Simulation summary

Task: estimate the r²SCAN result for Li<sub>4</sub>Pu<sub>3</sub>SbS<sub>8</sub> (R-3m).
Answer: electron density of states mass 15 m_e, effective density of conduction states at 300 K 1.4e+21 per cm³, distance to the next conduction band of its spin 0.00 eV, distance to the conduction bottom of the other spin 0.53 eV, hole mass 38 m_e and hole density of states mass 14 m_e

Task: estimate the r²SCAN+rVV10 result for C<sub>10</sub>H<sub>14</sub>N<sub>8</sub>O<sub>2</sub> (P-1).
Answer: electron density of states mass 1.7 m_e, effective density of conduction states at 300 K 5.4e+19 per cm³, distance to the next conduction band 0.78 eV, hole mass 2.9 m_e, hole density of states mass 4.0 m_e and effective density of valence states at 300 K 2e+20 per cm³

Task: estimate the r²SCAN+rVV10 result for CsRbInBr3 (Cmmm).
Answer: electron density of states mass 2.7 m_e, effective density of conduction states at 300 K 1.1e+20 per cm³, distance to the next conduction band 1.68 eV, hole mass 0.53 m_e, hole density of states mass 2.3 m_e and effective density of valence states at 300 K 8.6e+19 per cm³

Task: estimate the r²SCAN+rVV10 result for C<sub>12</sub>H<sub>8</sub>CoN<sub>4</sub>O<sub>2</sub> (P2<sub>1</sub>/c).
Answer: electron density of states mass 3.3 m_e, effective density of conduction states at 300 K 1.5e+20 per cm³, distance to the next conduction band of its spin 0.00 eV, hole mass 30 m_e, hole density of states mass 12 m_e and effective density of valence states at 300 K 1.1e+21 per cm³

Q: What does r²SCAN give for ordered Ba<sub>1.5</sub>Sr<sub>0.5</sub>GeO<sub>4</sub> (P-3m1)?
A: The electron density of states mass is 0.41 m_e, the effective density of conduction states at 300 K is 6.5e+18 per cm³, the distance to the next conduction band is 0.60 eV, the hole mass is 5.9 m_e, the hole density of states mass is 9.8 m_e and the effective density of valence states at 300 K is 7.6e+20 per cm³.

Q: What does r²SCAN give for Sr2AcPaO6 (P21/c)?
A: The electron density of states mass is 16 m_e, the effective density of conduction states at 300 K is 1.5e+21 per cm³, the distance to the next conduction band is 0.00 eV, the hole mass is 2.3 m_e, the hole density of states mass is 3.3 m_e and the effective density of valence states at 300 K is 1.5e+20 per cm³.

Q: What does r²SCAN+U give for Na<sub>4</sub>FeIn<sub>3</sub>O<sub>8</sub> (R-3m)?
A: The electron density of states mass is 0.65 m_e, the effective density of conduction states at 300 K is 1.3e+19 per cm³, the distance to the next conduction band of its spin is 0.15 eV, the hole mass is 2.8 m_e, the hole density of states mass is 5.3 m_e and the effective density of valence states at 300 K is 3e+20 per cm³.

Q: What does r²SCAN give for SrMgBe<sub>2</sub>F<sub>8</sub> (C2/m)?
A: The electron density of states mass is 0.62 m_e, the effective density of conduction states at 300 K is 1.2e+19 per cm³, the distance to the next conduction band is 1.93 eV, the hole mass is 4.1 m_e, the hole density of states mass is 6.6 m_e and the effective density of valence states at 300 K is 4.2e+20 per cm³.